Calculated properties

C$_{2}$H$_{5}$ surface species on a NiAl(100) slab with aluminum termination | rev-vdW-DF2 | total net Bader charge summed over the adsorbate atoms -0.76 e | Δφ on adsorption at 1.0 nm² per adsorbate -0.05 eV | highest harmonic vibrational frequency of the adsorbate 2966 cm-1